DFT results

formula  space group  theory  result
Er2H2IBr3  P3m1, No. 156  r2SCAN+rVV10  energy separation ΔE to the next valence band 0.00 eV
Hf2MoFe5B2  P4/mbm, No. 127  r2SCAN  intraband plasma frequency 1.90 eV; square root of the mean-square Fermi velocity 2.38 ×10⁵ m/s; electrical resistivity times electron MFP 34.8 ×10⁻¹⁶ Ω m²; lowest plasma frequency ω_p 1.29 eV; maximum plasma energy ħω_p 2.74 eV; resistivity scaling figure of merit ρλ for the best axis 17.2 ×10⁻¹⁶ Ω m²